With PBEsol, we obtain for a (100) slab of AuSnAs [C2] (thickness t = 16.7 Å) a surface energy of 0.44 J/m2.
Calculations on a (010) slab of Ir2Pt [Cmcm] (thickness t = 11.6 Å) with HSE06 (remark: doubtful: it includes the strain energy of another functional's geometry) yield a surface energy of 2.42 J/m2.
With HSE06, we obtain for the (11-20) surface of CsKCd2Sb2 [P-3m1] (7.2 Å film) a surface energy of 0.36 J/m2.
Calculations on a (100) slab of YRh2Sn [I4/mmm] (thickness t = 4.5 Å) with TM (remark: doubtful: it includes the strain energy of another functional's geometry) yield a surface energy of 1.38 J/m2.
With HSE06, we obtain for a (001) slab of CsHg2GaSe4 [I222] (thickness t = 9.1 Å) a surface energy of 0.09 J/m2.
Calculations on a (11-20) slab of BeCdHgS3 [P3m1] (thickness t = 5.8 Å) with LDA (remark: doubtful: it includes the strain energy of another functional's geometry) yield a surface energy of 0.38 J/m2.
With LDA, we obtain for a (10-10) slab of Zr3Ir2RhAl3 [P-62m] (thickness t = 18.3 Å) (remark: doubtful: it includes the strain energy of another functional's geometry) a surface energy of 2.32 J/m2.
With PET-OMat-S (machine-learned potential), we obtain for a (010) slab of ZrSb [Cmcm] (thickness t = 15.6 Å) a surface energy of 0.78 J/m2.
With EAM (force field), we obtain for a (001) slab of Pt7Ag4 [C2/m] (thickness t = 13.4 Å) a surface energy of 2.47 J/m2.
With HSE06, we obtain for the (110) surface of Nb5WMn4 [P4/mmm] (6.5 Å film) (remark: doubtful: it includes the strain energy of another functional's geometry) a surface energy of 1.30 J/m2.
Calculations on a (110) slab of TiIrCoAl [P4mm] (thickness t = 6.4 Å) with MACE-MPA-0 (machine-learned potential) yield a surface energy of 1.84 J/m2.
With HISS, we obtain for a (100) slab of ZrHgS2 [C2/c] (thickness t = 15.5 Å) (remark: doubtful: it includes the strain energy of another functional's geometry) a surface energy of 0.48 J/m2.
Calculations on a (10-10) slab of ZrCu2Ga [P63/mmc] (thickness t = 7.2 Å) with LDA (remark: doubtful: it includes the strain energy of another functional's geometry) yield a surface energy of 2.32 J/m2.
Calculations on a (110) slab of La5As4Bi [I4/mmm] (thickness t = 9.3 Å) with HSE06 (remark: doubtful: it includes the strain energy of another functional's geometry) yield a surface energy of 0.55 J/m2.
Calculations on a (001) slab of YNiAu [P21/c] (thickness t = 13.7 Å) with HSE12s (remark: doubtful: it includes the strain energy of another functional's geometry) yield a surface energy of 1.38 J/m2.
Calculations on a (110) slab of TaCo [Cmcm] (thickness t = 8.5 Å) with vdW-DF2 (remark: doubtful: it includes the strain energy of another functional's geometry) yield a surface energy of 2.04 J/m2.
With HSE06, we obtain for the (100) surface of NaLi2CrO4 [I-42m] (7.5 Å film) (remark: doubtful: it includes the strain energy of another functional's geometry) a surface energy of 0.73 J/m2.
Calculations on the (010) surface of V3Al [Cmmm] (4.2 Å film) with PBEsol yield a surface energy of 2.17 J/m2.
With r²SCAN, we obtain for a (10-10) slab of CsMgBr3 (cesium magnesium tribromide) [P63/mmc] (thickness t = 13.1 Å) a surface energy of 0.11 J/m2.
With HSE06, we obtain for a (110) slab of Ba2Se3 [I41md] (thickness t = 10.7 Å) a surface energy of 0.33 J/m2.
Calculations on a (100) slab of alpha-Sr2VO4 (thickness t = 3.8 Å) with MACE-MPA-0 (machine-learned potential) yield a surface energy of 0.75 J/m2.
Calculations on a (110) slab of Ta3Cr [P4/mmm] (thickness t = 4.5 Å) with PET-OMat-S (machine-learned potential) yield a surface energy of 2.28 J/m2.
With PBEsol, we obtain for the (100) surface of Hf5C4N [C2/m] (14.1 Å film) a surface energy of 4.33 J/m2.
Calculations on a (010) slab of Ga6PAs5 [Cm] (thickness t = 11.9 Å) with PBEsol+D3(BJ) (remark: doubtful: it includes the strain energy of another functional's geometry) yield a surface energy of 0.98 J/m2.